compound  space group  case  theory  remark  result
Pd3NiSb8 (0001)  No. 148  3.7 Å thick  SevenNet-0 (machine-learned potential)  -  surface energy 0.37 J/m2
ZrCuSn  P63mc  -  DFT-r2SCAN  -  lattice constant a 4.449 Å; lattice constant c 6.571 Å
Na5BrI4  I4/mmm  -  DFT-PBEsol  -  elastic constant C13 7.85 GPa; elastic constant C33 37.21 GPa; elastic constant C44 7.16 GPa; Poisson's ratio (Hill average) 0.269; longitudinal speed of sound in a polycrystal 2.865 km/s; transverse speed of sound in a polycrystal 1.610 km/s
Zr4O  No. 221  neutral zirconium vacancy (12-fold site), supercell of 40 atoms  AM05  -  density of states within about 0.4 eV of the Fermi level 0.890 states/eV per atom
BaIrNiAs2  I-4m2  -  MACE-MPA-0 (machine-learned potential)  -  bulk modulus 64 GPa
SnZrO3  No. 99  -  DFT (LDA)  -  hole mass (harmonic mean over directions) 0.508 m_e
MgY3Pd2CuAl2  Amm2  (110) surface, 3.8 Å film  DFT-r2SCAN  -  surface energy 1.42 J/m2
RuCuAl3  I4mm  neutral Al-on-Ru antisite, 25-atom cell  DFT-r2SCAN  -  density of states within about 0.4 eV of the Fermi level 0.259 states/eV per atom
TiW2 (110)  No. 139  11.1 Å thick  DFT-HSE06  -  work function 4.88 eV
Hf4ZnN3  No. 194  substitutional carbon impurity at the nitrogen site (site 2 of 2), 1/18 substitution  N12  -  density of states within about 0.4 eV of the Fermi level 0.370 states/eV per atom
GeSSe  No. 14  nanosheet, number of layers: 1  HSE06+D3  -  cleavage energy 0.17 J/m2
In3As2Sb  Cmc21  -  r2SCAN+D3(BJ)  -  formation energy -0.29 eV/atom
TiPt  -  (110)-oriented slab, ~8 Å thick, outermost Pt replaced by Pd  HISS  -  calculated band gap 0.00 eV
TaNb2Ru5  Pbam  -  HSEsol  -  density of states within about 0.4 eV of the Fermi level 0.330 states/eV per atom
cubic BaMoO3  -  substitutional lanthanum impurity at the barium site, 1/8 substitution  r2SCAN-L  doubtful: it includes the strain energy of another functional's geometry  substitution energy -0.13 eV
Zr8C5N3  No. 166  substitutional chlorine impurity at the nitrogen site, 1/6 substitution  DFT-r2SCAN  -  density of states within about 0.4 eV of the Fermi level 0.259 states/eV per atom
FeCo4Pt5  No. 47  neutral platinum vacancy (site 2 of 3), supercell of 40 atoms  SOGGA  -  density of states within about 0.4 eV of the Fermi level 1.162 states/eV per atom; spin polarisation near the Fermi level -58.62 %; net spin moment of the cell 49.52 μB; largest spin moment on one atom 3.002 μB
VGeO4 (110)  No. 109  4.4 Å thick  CHGNet 0.3.0 (machine-learned potential)  -  surface energy 0.50 J/m2
ScZnVO4  No. 74  substitutional fluorine impurity at the oxygen site (next to 2 Sc, 1 V and 1 Zn), 1/16 substitution  DFT-r2SCAN  doubtful: the cells may differ in a second way, such as a distortion that only some of them made, so their differences needn't come from the stated change  density of states within about 0.4 eV of the Fermi level 0.192 states/eV per atom
Zr3NbCo8  No. 160  substitutional tantalum impurity at the zirconium site (next to 12 Co, 1 Nb and 3 Zr), doped with 16.7% tantalum  DFT-HSE06  doubtful: the cells may differ in a second way, such as a distortion that only some of them made, so their differences needn't come from the stated change  density of states within about 0.4 eV of the Fermi level 0.796 states/eV per atom
Bi2Si3O9  P63/m  -  DFT-HSE06  doubtful: it includes the strain energy of another functional's geometry  formation energy -2.37 eV/atom
BaYCuSe3  P21/m  (010) surface, 4.1 Å film  DFT-PBEsol  -  calculated smallest direct gap 1.940 eV
CoNiSi4  No. 59  substitutional aluminum impurity at the cobalt site, 1/4 substitution  WC  -  density of states within about 0.4 eV of the Fermi level 0.321 states/eV per atom
TiTa2Mo  No. 71  -  DFT-PBEsol  -  density of states within about 0.2 eV of the Fermi level 1.123 states/eV per atom; mean Fermi velocity 4.071 10⁵ m/s; shear modulus (Hill average) 72.45 GPa; Young's modulus (Hill average) 193.0 GPa; Poisson's ratio (Hill average) 0.332; longitudinal speed of sound in a polycrystal 4.789 km/s
CoCu8  I4/mmm  (001) surface, 3.6 Å film  HSE12s  -  calculated band gap 0.00 eV
La2SnI2  P-3m1  sheet, 3 layers  LAK  -  ionization potential 4.55 eV
Heusler ScNi2In  -  substitutional niobium impurity at the scandium site, doped with 25% niobium  DFT-HSE06  -  density of states within about 0.4 eV of the Fermi level 0.484 states/eV per atom
Hf2Ta4SiGe3  No. 38  -  AM05  doubtful: it includes the strain energy of another functional's geometry  energy of mixing from HfTa2Si2 and HfTa2Ge2 in the P4/mbm structure -0.362 meV/atom
MgAg2SnSe4  No. 82  substitutional gallium impurity at the tin site, 1/4 substitution  DFT-PBEsol  -  substitution energy 0.03 eV
Ti2Co4Al3  P-3m1  -  DFT-r2SCAN  -  lattice constant a 4.156 Å; lattice constant c 7.695 Å
Zn4SbPN6  Cm  -  MS-B86bl  -  hole mass (harmonic mean over directions) 0.858 m_e
WV3Se8  Cm  -  r2SCAN+D3(BJ)  -  magnetic moment 0.21 μB/atom